First-principles data

formula	space group	method	interband ε_2 averaged over 800–2500 nm
Zr2TiAgC	P4/mmm	r2SCAN meta-GGA	20
PaCuP₂	I4/mmm, No. 139	r2SCAN meta-GGA	24
BaIr2Cu	R3m	r2SCAN meta-GGA	13
Pd₈GaAl₂	Immm, No. 71	r2SCAN meta-GGA	42
Zr₂TaC₃	Pnma, No. 62	r2SCAN meta-GGA	8.9
Ti₆WRu₅	Immm, No. 71	r2SCAN meta-GGA	19
MgRh₆GeAs₃	P-6m2, No. 187	r2SCAN meta-GGA	33
Hf₅TaRu₄	P4/mmm, No. 123	r2SCAN meta-GGA	31
ScHfNi₂Ga₄	Amm2, No. 38	r2SCAN meta-GGA	27
Sc₄Ru₂CuGa	R-3m, No. 166	r2SCAN meta-GGA	31
SrRh₂Ga₂B	P4/mmm, No. 123	r2SCAN meta-GGA	23
IrGa₅	I4/mcm, No. 140	r2SCAN meta-GGA	26
SrZnP	Pnma, No. 62	r2SCAN meta-GGA	8.5
Ba₂In₂Sn₂As	C2/m, No. 12	r2SCAN meta-GGA	22
Mg₂Zr₂Zn₁₅	R-3m, No. 166	r2SCAN meta-GGA	39
CaNi₂Al₃	Cmcm, No. 63	r2SCAN meta-GGA	31
MgTi₂Pt₄Zn	R-3m, No. 166	r2SCAN meta-GGA	32
Y₆AgZn₅	Cmmm, No. 65	r2SCAN meta-GGA	19
TaNbMnB₄	Imm2, No. 44	r2SCAN meta-GGA	40
Hf2TiZnN	P4/mmm	r2SCAN meta-GGA	24
Ti4Co5Ni	P4/mmm	r2SCAN meta-GGA	29
Hf₂PdGe₂	C2/m, No. 12	r2SCAN meta-GGA	30
LaOsSi3	I4mm	r2SCAN meta-GGA	24
Rb₄InGe₃Br₁₂	Im-3m, No. 229	r²SCAN+rVV10	0.34
TiVCo₂	P4/mmm, No. 123	r2SCAN meta-GGA	24
Cm₃CoAl₃Ge₂	P-62m, No. 189	r2SCAN meta-GGA	17
Fr₂KZnF₆	Fm-3m, No. 225	r2SCAN meta-GGA	0.60
Hf₅Ru₄Zn	P4/mmm, No. 123	r2SCAN meta-GGA	33
Ti₂AuSi₂	P4/mbm, No. 127	r2SCAN meta-GGA	30
Rh₅Pt₃	Cmmm, No. 65	r2SCAN meta-GGA	60
CaCrNiP2	I-4m2	r2SCAN meta-GGA	20
Sr₂Pd₆ZnSi	C2/m, No. 12	r2SCAN meta-GGA	22